First-principles data

crystal, space group, case, functional, remark, result
GaIn3As4, "R3m, #160", -0.8% equibiaxial strain in (0001), MACE-MPA-0 (machine-learned potential), -, strain energy 1.206 meV atom⁻¹; average in-plane stress (tensile positive) -0.860 GPa
AgCuAl2, P-6m2, "+3% biaxial strain in the (10-10) plane, other dimensions held", SevenNet-0 (machine-learned potential), -, strain energy 18.32 meV atom⁻¹; average in-plane stress (tensile positive) 5.768 GPa
MnLaSi2, "Cmcm, #63", -1% equibiaxial strain in (100), PET-OMat-S (machine-learned potential), -, strain energy 2.064 meV atom⁻¹; average in-plane stress (tensile positive) -1.861 GPa
Ni4GeSi3, "Pm, #6", +3% biaxial (001) strain at constant perpendicular cell length, GFN1-xTB (tight binding), doubtful: it relaxed to a cell whose proportions differ from the given one's by over 8%, strain energy 16.06 meV atom⁻¹; average in-plane stress (tensile positive) 5.338 GPa
CuNi2Co2, "R-3m, #166", +3% biaxial (0001) strain at constant perpendicular cell length, PET-OMat-S (machine-learned potential), -, strain energy 26.05 meV atom⁻¹; average in-plane stress (tensile positive) 11.68 GPa
MoWN2, "P3m1, #156", +1% equibiaxial strain in (10-10), PET-MAD-S 1.6 (machine-learned potential), -, strain energy 3.283 meV atom⁻¹; average in-plane stress (tensile positive) 4.620 GPa
SnHfCl8, "P2, #3", uniaxially strained by -3% along [100], PET-MAD-S 1.6+D3(BJ) (machine-learned potential), -, "strain energy 2.898 meV atom⁻¹; uniaxial stress (+ tensile, − compressive) -1.145 GPa"
chromium diantimonide (CrSb2), "Fdd2, #43", +1.5% equibiaxial strain in (010), PET-OMat-S (machine-learned potential), -, strain energy 3.191 meV atom⁻¹; average in-plane stress (tensile positive) 1.455 GPa
Ti3Zr2HfN6, "Cm, #8", +3% biaxial (001) strain at constant perpendicular cell length, MACE-MPA-0 (machine-learned potential), -, strain energy 34.14 meV atom⁻¹; average in-plane stress (tensile positive) 15.60 GPa
Hf2MgO5, "Cmcm, #63", uniaxially strained by -0.8% along [010], SevenNet-0 (machine-learned potential), -, "strain energy 0.506 meV atom⁻¹; uniaxial stress (+ tensile, − compressive) -1.493 GPa"
MgCdSSe, P3m1, +1.2% biaxial strain in the (10-10) plane, vdW-DF-cx, -, strain energy 1.592 meV atom⁻¹; average in-plane stress (tensile positive) 0.800 GPa
Sc2GeSiO7, "Cm, #8", +3% equibiaxial strain in (001), rigid-ion Morse (force field), -, strain energy 12.88 meV atom⁻¹; average in-plane stress (tensile positive) 5.449 GPa
YBiTe3, R3m, -0.8% biaxial strain in the (0001) plane, PBE+D3(BJ), -, strain energy 0.920 meV atom⁻¹; average in-plane stress (tensile positive) -0.550 GPa
hafnium tetrachloride (HfCl4), "P2/c, #13", +6.75% shear deformation between [010] and [001], DFT (LDA), -, strain energy 4.875 meV atom⁻¹; shear stress 0.955 GPa
TiHfSr2O6, "Amm2, #38", +0.75% equibiaxial strain in (001), DFT (LDA), -, strain energy 1.376 meV atom⁻¹; average in-plane stress (tensile positive) 2.506 GPa
AlGa3As4, "Cm, #8", uniaxially strained by +1.5% along [001], PET-OMat-S (machine-learned potential), -, "strain energy 1.496 meV atom⁻¹; uniaxial stress (+ tensile, − compressive) 1.335 GPa"
Ga2Tl2Se3Te, "P3m1, #156", uniaxially strained by +2.4% along [11-20], PBE+D3(BJ), -, "strain energy 2.211 meV atom⁻¹; uniaxial stress (+ tensile, − compressive) 1.087 GPa"
GeSi3, "P3m1, #156", +2.4% biaxial (0001) strain at constant perpendicular cell length, Tersoff (force field), -, strain energy 16.18 meV atom⁻¹; average in-plane stress (tensile positive) 4.977 GPa
Pb2ZrTiO6, Amm2, "+2% uniaxial strain along [100], other dimensions held", SevenNet-l3i5 (machine-learned potential), -, "strain energy 3.375 meV atom⁻¹; uniaxial stress (+ tensile, − compressive) 3.659 GPa"
willemite-II silicon nitride, -, +3% biaxial (001) strain at constant perpendicular cell length, PET-OMAD-S+D3(BJ) (machine-learned potential), -, strain energy 29.11 meV atom⁻¹; average in-plane stress (tensile positive) 15.49 GPa
A15 Mo3Si, Pm-3n, -1% biaxial strain in the (110) plane, CHGNet 0.3.0 (machine-learned potential), -, strain energy 2.659 meV atom⁻¹; average in-plane stress (tensile positive) -2.854 GPa
SnSi7, "P3m1, #156", +2% biaxial (0001) strain at constant perpendicular cell length, GFN1-xTB (tight binding), -, strain energy 9.190 meV atom⁻¹; average in-plane stress (tensile positive) 3.088 GPa
Co6NbTa, "P4/mmm, #123", -1.6% equibiaxial strain in (001), DFT-PBEsol, doubtful, strain energy 8.605 meV atom⁻¹
SiGe7, Amm2, +2% uniaxial strain along [010], DFT-r2SCAN, -, "strain energy 3.875 meV atom⁻¹; uniaxial stress (+ tensile, − compressive) 2.692 GPa"